{"formula": "Mo(s) formation from Mo(PF₃)₆(g) and 9 N₂H₄(g) with 9 N₂(g), 6 PH₃(g) and 18 HF(g) as by-products", "xc": "r2SCAN+rVV10//rev-vdW-DF2", "remark": "this method missed its lab check, putting depositions too far uphill", "electronic reaction energy [eV]": 12.20, "reaction free energy with each gas at 1 bar (200 °C) [eV]": -7.19, "reaction free energy with each gas at 1 bar (300 °C) [eV]": -10.56, "reaction free energy with each gas at 1 bar (400 °C) [eV]": -13.95}
{"formula": "reaction 2 Ni(dmap)2(g) + SiH3CH3(g) → Ni2Si(s) + 4 CH3N(CH3)CH2C(CH3)O(g) + 3 H2(g) + CH4(g)", "case": "dmap: 1-dimethylamino-2-propoxide", "xc": "rev-vdW-DF2", "remark": "this method missed its lab check, putting depositions too far uphill", "electronic reaction energy [eV]": -0.02, "reaction free energy with each gas at 1 bar (200 °C) [eV]": -4.93, "reaction free energy with each gas at 1 bar (300 °C) [eV]": -5.82, "reaction free energy with each gas at 1 bar (400 °C) [eV]": -6.71}
{"formula": "the reaction MoOCl4(g) + 4 SiH3CH3(g) → MoSi2(s) + 2 SiCl2(g) + CO(g) + 15/2 H2(g) + 3 CH3(g)", "xc": "rev-vdW-DF2", "remark": "this method missed its lab check, putting depositions too far uphill", "electronic reaction energy [eV]": 7.74, "reaction free energy with each gas at 1 bar (200 °C) [eV]": 1.67, "reaction free energy with each gas at 1 bar (300 °C) [eV]": 0.60, "reaction free energy with each gas at 1 bar (400 °C) [eV]": -0.48}
{"formula": "the reaction Rh(CH2CHCH2)3(g) + 27/8 (CH3)3CNH2(g) → Rh(s) + 21/4 CH3CH2CH3(g) + 27/8 CH2CNH(g)", "xc": "RPBE//rev-vdW-DF2", "remark": "this method missed its lab check, putting depositions too far uphill", "electronic reaction energy [eV]": 0.63, "reaction free energy with each gas at 1 bar (200 °C) [eV]": -3.45, "reaction free energy with each gas at 1 bar (300 °C) [eV]": -4.21, "reaction free energy with each gas at 1 bar (400 °C) [eV]": -4.96}
{"formula": "reaction Ni(CO)₄(g) + 2 SiH₃N(CH₃)₂(g) → NiSi₂(s) + 2 HN(CH₃)₂(g) + 4 CO(g) + 2 H₂(g), per Ni(CO)₄ consumed", "xc": "r2SCAN+rVV10//rev-vdW-DF2", "remark": "this method missed its lab check, putting depositions too far uphill", "electronic reaction energy [eV]": 2.05, "reaction free energy with each gas at 1 bar (200 °C) [eV]": -1.06, "reaction free energy with each gas at 1 bar (300 °C) [eV]": -1.67, "reaction free energy with each gas at 1 bar (400 °C) [eV]": -2.28}
{"formula": "the reaction Co(acac)2(g) + Si2H6(g) → CoSi2(s) + 3 C2H2(g) + 4 CO(g) + 7 H2(g)", "case": "acac: acetylacetonate", "xc": "RPBE//rev-vdW-DF2", "remark": "this method missed its lab check, putting depositions too far uphill", "electronic reaction energy [eV]": 10.05, "reaction free energy with each gas at 1 bar (200 °C) [eV]": 0.62, "reaction free energy with each gas at 1 bar (300 °C) [eV]": -1.03, "reaction free energy with each gas at 1 bar (400 °C) [eV]": -2.69}
{"formula": "reaction WOF4(g) + 4 SiH3CH3(g) → WSi2(s) + 2 SiF2(g) + CO(g) + 15/2 H2(g) + 3 CH3(g)", "xc": "optB88-vdW//rev-vdW-DF2", "remark": "this method missed its lab check, putting depositions too far uphill", "electronic reaction energy [eV]": 8.09, "reaction free energy with each gas at 1 bar (200 °C) [eV]": 2.04, "reaction free energy with each gas at 1 bar (300 °C) [eV]": 0.97, "reaction free energy with each gas at 1 bar (400 °C) [eV]": -0.11}
{"formula": "reaction Ti(N(CH3)2)3Cp(g) + 4 Al(CH3)3(g) + 9/2 H2(g) → Al3Ti(s) + AlCp(g) + 3 CH3NCH2(g) + 12 CH4(g)", "xc": "RPBE//rev-vdW-DF2", "remark": "this method missed its lab check, putting depositions too far uphill", "electronic reaction energy [eV]": -4.63, "reaction free energy with each gas at 1 bar (200 °C) [eV]": -7.37, "reaction free energy with each gas at 1 bar (300 °C) [eV]": -8.03, "reaction free energy with each gas at 1 bar (400 °C) [eV]": -8.65}
{"formula": "reaction Co(CH2CHCH2)(CO)3(g) → Co(s) + C2H4(g) + 1/2 C2H2(g) + 3 CO(g)", "xc": "rev-vdW-DF2", "remark": "this method missed its lab check, putting depositions too far uphill", "electronic reaction energy [eV]": 3.81, "reaction free energy with each gas at 1 bar (200 °C) [eV]": 1.11, "reaction free energy with each gas at 1 bar (300 °C) [eV]": 0.60, "reaction free energy with each gas at 1 bar (400 °C) [eV]": 0.10}
{"formula": "reaction [RuCl2(CO)3]2(g) + 5/2 Si2H6(g) → Ru2Si3(s) + 2 SiCl2(g) + 6 CO(g) + 15/2 H2(g)", "xc": "RPBE//rev-vdW-DF2", "remark": "this method missed its lab check, putting depositions too far uphill", "electronic reaction energy [eV]": 1.83, "reaction free energy with each gas at 1 bar (200 °C) [eV]": -6.32, "reaction free energy with each gas at 1 bar (300 °C) [eV]": -7.85, "reaction free energy with each gas at 1 bar (400 °C) [eV]": -9.37}
{"formula": "the reaction CoCp(CO)2(g) + 2 Al(C2H5)3(g) → CoAl(s) + Al(C2H5)2Cp(g) + 2 C2H4(g) + 2 C2H6(g) + 2 CO(g)", "xc": "r2SCAN+rVV10//rev-vdW-DF2", "remark": "this method missed its lab check, putting depositions too far uphill", "electronic reaction energy [eV]": 0.59, "reaction free energy with each gas at 1 bar (200 °C) [eV]": -2.00, "reaction free energy with each gas at 1 bar (300 °C) [eV]": -2.50, "reaction free energy with each gas at 1 bar (400 °C) [eV]": -2.99}
{"formula": "the reaction Ru(dmpd)2(g) + 28 N2O(g) → Ru(s) + 14 CO2(g) + 11 H2(g) + 28 N2(g)", "case": "dmpd: 2,4-dimethylpentadienyl", "xc": "RPBE//rev-vdW-DF2", "remark": "this method missed its lab check, putting depositions too far uphill", "electronic reaction energy [eV]": -65.12, "reaction free energy with each gas at 1 bar (200 °C) [eV]": -84.30, "reaction free energy with each gas at 1 bar (300 °C) [eV]": -87.62, "reaction free energy with each gas at 1 bar (400 °C) [eV]": -91.02}
{"formula": "reaction Ti(N(CH3)2)3Cp(g) + Si2H6(g) → TiSi2(s) + 3 CH3NCH2(g) + 5/2 C2H4(g) + 2 H2(g)", "xc": "RPBE//rev-vdW-DF2", "remark": "this method missed its lab check, putting depositions too far uphill", "electronic reaction energy [eV]": 2.51, "reaction free energy with each gas at 1 bar (200 °C) [eV]": -1.60, "reaction free energy with each gas at 1 bar (300 °C) [eV]": -2.39, "reaction free energy with each gas at 1 bar (400 °C) [eV]": -3.17}
{"formula": "reaction Ir(C2H4)2Cp(g) + AlCl3(g) + 2 H2(g) → IrAl(s) + CpH(g) + 2 C2H4(g) + 3 HCl(g)", "xc": "optB88-vdW//rev-vdW-DF2", "remark": "this method missed its lab check, putting depositions too far uphill", "electronic reaction energy [eV]": 1.24, "reaction free energy with each gas at 1 bar (200 °C) [eV]": -0.30, "reaction free energy with each gas at 1 bar (300 °C) [eV]": -0.62, "reaction free energy with each gas at 1 bar (400 °C) [eV]": -0.93}
{"formula": "balanced reaction 4 IrCl(CO)₃ + 14 SiH₃Cl → Ir₄Si₅ + 9 SiCl₂ + 12 CO + 21 H₂ (solid Ir₄Si₅, all other species gaseous)", "xc": "RPBE//rev-vdW-DF2", "remark": "this method missed its lab check, putting depositions too far uphill", "electronic reaction energy [eV]": 11.10, "reaction free energy with each gas at 1 bar (200 °C) [eV]": -4.83, "reaction free energy with each gas at 1 bar (300 °C) [eV]": -7.78, "reaction free energy with each gas at 1 bar (400 °C) [eV]": -10.75}
{"formula": "reaction Rh(acac)3(g) + 5/2 SiH2Cl2(g) → RhSi(s) + 3 CH3CCH(g) + 3/2 SiCl2(g) + 3 CH2CO(g) + 2 HCl(g) + 3 H2O(g)", "case": "acac: acetylacetonate", "xc": "optB88-vdW//rev-vdW-DF2", "remark": "this method missed its lab check, putting depositions too far uphill", "electronic reaction energy [eV]": 11.63, "reaction free energy with each gas at 1 bar (200 °C) [eV]": 3.85, "reaction free energy with each gas at 1 bar (300 °C) [eV]": 2.36, "reaction free energy with each gas at 1 bar (400 °C) [eV]": 0.89}